{"compound": "Si4C", "space_group": "C2, monoclinic", "system": "Bi substituting for Si (site 4 of 5), 1 in 32", "method": "DFT (r2SCAN)", "substitution energy E_sub [eV]": 2.49}
{"compound": "Zr8Bi", "space_group": "I4/mmm, tetragonal", "system": "neutral interstitial Bi, 27-atom cell", "method": "DFT-PBEsol", "electronic DOS in a window of about ±0.4 eV centered on the Fermi energy [states/eV per atom]": 1.065}
{"compound": "LaRh2Zn5", "space_group": "Immm, orthorhombic", "system": "Ga substituting for Zn (9-fold site), 1 in 20", "method": "DFT-PBEsol", "electronic DOS in a window of about ±0.4 eV centered on the Fermi energy [states/eV per atom]": 0.468}
{"compound": "ScGa3Al2P6", "space_group": "C222, orthorhombic", "method": "hybrid DFT (HSE06)", "m_e* [m0]": 0.47}
{"compound": "InGa4P2N2Sb", "space_group": "Imm2, orthorhombic", "method": "PET-OMat-S (machine-learned potential)", "Hill-averaged shear modulus G_H [GPa]": 41.61, "E_Hill [GPa]": 106.8, "maximum phonon frequency at Γ (simulation cell) [1/cm]": 511.9, "Poisson's ratio (Hill)": 0.283, "longitudinal wave speed c_L in a polycrystal [km/s]": 5.091, "v_t (polycrystal) [km/s]": 2.799}
{"compound": "CuPN2", "space_group": "I-42d", "system": "B substituting for P, 1 in 8", "method": "SOGGA11", "remark": "doubtful: it includes the strain energy of another functional's geometry", "substitution energy E_sub [eV]": -0.20}
{"compound": "Sb2SeTe2", "space_group": "P-1, triclinic", "system": "isolated sheet, 1 layer", "method": "LAK", "ionization potential [eV]": 5.04}
{"compound": "MgAu5Cu4", "space_group": "P4/mmm", "system": "(101) surface, 12.4 Å film", "method": "r2SCAN+SOC", "remark": "doubtful: it includes the strain energy of another functional's geometry", "surface energy [J/m^2]": 1.38}
{"compound": "Ti2NbCo3(001) surface", "space_group": "Imma, orthorhombic", "system": "11.7 Å film", "method": "DFT-PBEsol", "electronic DOS in a window of about ±0.2 eV centered on the Fermi energy [states/eV per atom]": 0.941}
{"compound": "VNi12Ga3", "space_group": "P4/mmm, tetragonal", "system": "Zn substituting for Ni (site 2 of 5), 8.33% Zn", "method": "DFT (LDA)", "electronic DOS in a window of about ±0.4 eV centered on the Fermi energy [states/eV per atom]": 0.624, "total magnetic moment per cell [Bohr magnetons]": 0.000, "maximum local spin moment [Bohr magnetons]": 0.000}
{"compound": "ordered Sc0.4Al0.6N", "space_group": "Imm2, orthorhombic", "system": "neutral Al-site vacancy (site 1 of 2), 50-atom cell", "method": "DFT-PBEsol", "total magnetic moment per cell [Bohr magnetons]": 3, "maximum local spin moment [Bohr magnetons]": 0.505}
{"compound": "Ga4AlBN4Sb2", "space_group": "Cm, monoclinic", "method": "vdW-DF3-opt2", "remark": "doubtful: it includes the strain energy of another functional's geometry", "formation energy per atom [eV per atom]": -0.13}
{"compound": "Lu2ZnO4", "space_group": "C2/m, monoclinic", "method": "HSE12", "calculated largest energy gap near the Fermi level [eV]": 4.923, "calculated HOMO-LUMO gap [eV]": 4.923}
{"compound": "K2Te3", "space_group": "Pnma, orthorhombic", "system": "S substituting for Te (6-fold site), 1 in 24", "method": "hybrid DFT (HSE06)", "calculated largest energy gap near the Fermi level [eV]": 1.173, "calculated HOMO-LUMO gap [eV]": 1.173}
{"compound": "Sc4IrPd3", "space_group": "P4/mmm", "system": "Ag substituting for Pd (14-fold site), 1 in 12", "method": "hybrid DFT (HSE06)", "electronic DOS in a window of about ±0.4 eV centered on the Fermi energy [states/eV per atom]": 0.468}
{"compound": "HMnNiO3", "space_group": "Cmc21", "system": "Al substituting for Mn, 1 in 4", "method": "r2SCAN+rVV10", "total magnetic moment per cell [Bohr magnetons]": 4, "maximum local spin moment [Bohr magnetons]": 3.366}
{"compound": "Ti3Nb2Al2C3", "space_group": "R-3m", "system": "neutral Nb vacancy, 40-atom cell, from the pure elements", "method": "WC", "remark": "doubtful: it includes the strain energy of another functional's geometry", "defect formation energy [eV]": 4.97}
{"compound": "Mg2Sn2P3As", "space_group": "C2", "system": "Au substituting for Mg, 1 in 12", "method": "optB88-vdW", "remark": "doubtful: it includes the strain energy of another functional's geometry", "substitution energy E_sub [eV]": 2.13}
{"compound": "LaYBi2", "space_group": "R-3m, rhombohedral", "system": "Ge substituting for Bi, 1 in 14", "method": "DFT (r2SCAN)", "substitution energy E_sub [eV]": 0.96}
{"compound": "PtPdCu6", "space_group": "P4/mmm", "system": "neutral Pd-on-Pt antisite, 32-atom cell", "method": "r2SCAN+SOC", "electronic DOS in a window of about ±0.4 eV centered on the Fermi energy [states/eV per atom]": 0.389}
{"compound": "TiNbCAs", "space_group": "P-3m1, trigonal", "method": "PET-MAD-S 1.6 (machine-learned potential)", "elastic stiffness c44 [GPa]": 152.9, "Poisson's ratio (Hill)": 0.215, "longitudinal wave speed c_L in a polycrystal [km/s]": 6.904, "v_t (polycrystal) [km/s]": 4.161, "θ_D from the mean sound velocity [K]": 570.5}
{"compound": "Ti3Ir2CuGaAl2", "space_group": "Amm2", "system": "(010) surface, 18.6 Å film", "method": "HSE12s", "remark": "doubtful: it includes the strain energy of another functional's geometry", "surface energy [J/m^2]": 2.58}
{"compound": "Sr2Ni3(100) surface", "space_group": "Immm, orthorhombic", "system": "6.3 Å film", "method": "DFT (r2SCAN)", "average distance from each atom to its closest neighbor [Å]": 2.558, "vertical distance between the film's topmost and bottommost nuclei [Å]": 4.952, "shortest interatomic contact [Å]": 2.190}
{"compound": "Zr8CN2", "space_group": "C2/m", "system": "(001) surface, 9.7 Å film", "method": "DFT (r2SCAN)", "average distance from each atom to its closest neighbor [Å]": 2.229, "vertical distance between the film's topmost and bottommost nuclei [Å]": 7.606, "shortest interatomic contact [Å]": 2.197}
{"compound": "V5Cr", "space_group": "P63/mmc", "system": "neutral V vacancy (12-fold site), 36-atom cell", "method": "HSE12s", "electronic DOS in a window of about ±0.4 eV centered on the Fermi energy [states/eV per atom]": 0.521}
{"compound": "Sr2Na4SeS3", "space_group": "Cm, monoclinic", "method": "DFT-PBEsol", "energy relative to the composition-weighted average of SrNa2S2 and SrNa2Se2 in their P-3m1 forms [meV/atom]": 3.987}
{"compound": "ordered AlP0.5Sb0.5", "space_group": "I-42d, tetragonal", "method": "GW (G0W0@r2SCAN)", "calculated largest energy gap near the Fermi level [eV]": 1.728, "calculated HOMO-LUMO gap [eV]": 1.728}
{"compound": "Rb2NiAs2", "space_group": "Cmcm", "system": "neutral Ni-on-As antisite, 30-atom cell, from the pure elements", "method": "DFT (LDA)", "remark": "doubtful: it includes the strain energy of another functional's geometry", "defect formation energy [eV]": 3.66}
{"compound": "Sr2YS3(11-20) surface", "space_group": "P-3m1, trigonal", "system": "8.1 Å film", "method": "r2SCAN+D3(BJ)", "electronic DOS in a window of about ±0.2 eV centered on the Fermi energy [states/eV per atom]": 0.340}
{"compound": "ZrSe2", "space_group": "P63mc, hexagonal", "method": "r2SCAN+D3(BJ)", "calculated largest energy gap near the Fermi level [eV]": 0.761, "calculated HOMO-LUMO gap [eV]": 0.761, "observed": "ZrSe2 (1T, P-3m1): band gap 1.1 eV"}
{"compound": "Ba4SrAu2O8", "space_group": "I4/mmm, tetragonal", "system": "neutral Ba-site vacancy, 60-atom cell, from the pure elements", "method": "hybrid DFT (HSE06)", "remark": "doubtful: it includes the strain energy of another functional's geometry", "defect formation energy [eV]": 6.44}
{"compound": "Zr2Si", "space_group": "I4/mcm, tetragonal", "system": "Ir substituting for Zr, 1 in 16", "method": "DFT-PBEsol", "substitution energy E_sub [eV]": 0.64}